Simulation summary

| Crystal | System | Method | Remark | Transition-state Bader charge of the reacting Mg atom [e] | Transition-state Bader charge of the reacting O atom [e] | Transition-state Bader charge of the reacting B atom [e] | Transition-state Bader charge of the reacting Br atom [e] |
|---|---|---|---|---|---|---|---|
| unpassivated MgO(100) surface | ligand transfer O* + BBr3 → O-BBr2* + Br*, which hands Br to a top Mg atom (originally bonded to 5 O), simulation cell with a 1.41 nm² cross-section parallel to the surface | r²SCAN+rVV10 | the saddle may be that of another motion | 1.75 | -1.72 | 1.96 | -0.87 |